Simulation summary

rev-vdW-DF2 predicts that atomic H on the Ni/Si-terminated NiSi(010) surface (axes b < a < c, the most weakly bound atom of an adsorbed layer of 10.4 H atoms/nm² (6 per cell), with the others left on the surface, most stable site) has a wavenumber ν̃ of the lowest of three localised hydrogen vibrations in a static lattice of 438 cm^-1, a vibrational wavenumber of H in the frozen host (intermediate mode of three) of 975 cm^-1 and a H vibrational frequency (highest of three modes, frozen lattice) of 1299 cm^-1.

r²SCAN predicts that one additional H atom incorporated in an amorphous Ta₄N matrix (in one cell, at the most stable site, with nearby atoms Ta 1.96, Ta 2.00, Ta 2.05, Ta 2.06 Å away) (remark: a learned potential made the glass) has a wavenumber of the lowest of three localised hydrogen modes in a rigid host of 911 cm^-1, a frequency of the second-lowest of the three hydrogen vibrational modes with the host held fixed of 1164 cm^-1 and a H vibrational frequency (frozen host, highest of three modes) of 1205 cm^-1.

rev-vdW-DF2 predicts that subsurface H interstitial at the Si-terminated TaSi₂(101̄2) surface (the most weakly bound atom of an adsorbed layer of 9.8 H atoms/nm² (10 per cell), with the others left on the surface, most stable site 2.15 to 4.3 Å deep) has a wavenumber ν̃ of the lowest of three localised hydrogen vibrations in a static lattice of 540 cm^-1, a vibrational wavenumber of H in the frozen host (intermediate mode of three) of 1099 cm^-1 and a H vibrational frequency (highest of three modes, frozen lattice) of 1465 cm^-1.

rev-vdW-DF2 gives H/Cu(100) (the most weakly bound atom of an adsorbed layer of 10.2 H atoms/nm² (6 per cell), with the others left on the surface, most stable site) (remark: metastable, as a structure with another adatom moved lies lower) a wavenumber ν̃ of the lowest of three localised hydrogen vibrations in a static lattice of 479 cm^-1, a vibrational wavenumber of H in the frozen host (intermediate mode of three) of 588 cm^-1 and a H vibrational frequency (highest of three modes, frozen lattice) of 615 cm^-1.

rev-vdW-DF2 predicts that atomic H on the Rh(100) surface (the most weakly bound atom of an adsorbed layer of 10.4 H atoms/nm² (6 per cell), with the others left on the surface, most stable site) has a wavenumber ν̃ of the lowest of three localised hydrogen vibrations in a static lattice of 342 cm^-1, a vibrational wavenumber of H in the frozen host (intermediate mode of three) of 985 cm^-1 and a H vibrational frequency (highest of three modes, frozen lattice) of 1312 cm^-1.

rev-vdW-DF2 gives subsurface interstitial H under the Si/Ti-terminated Ti5Si3(0001) surface (the most weakly bound atom of an adsorbed layer of 10.4 H atoms/nm² (5 per cell), with the others left on the surface, most stable site 2.15 to 4.3 Å deep) a wavenumber ν̃ of the lowest of three localised hydrogen vibrations in a static lattice of 672 cm^-1, a vibrational wavenumber of H in the frozen host (intermediate mode of three) of 690 cm^-1 and a H vibrational frequency (highest of three modes, frozen lattice) of 713 cm^-1.

rev-vdW-DF2 predicts that the TS geometry for migration of atomic hydrogen into Ru(101̄0) (the most weakly bound atom of an adsorbed layer of 14.4 H atoms/nm² (10 per cell), with the others left on the surface, between its most stable site on the surface and that up to 2.15 Å deep) (remark: the saddle leads to a state with another adatom moved) has a lower frequency of the two H modes orthogonal to the reaction coordinate in a rigid host of 1726 cm^-1 and a higher of the two H vibrational frequencies perpendicular to the path (host atoms fixed) of 1788 cm^-1.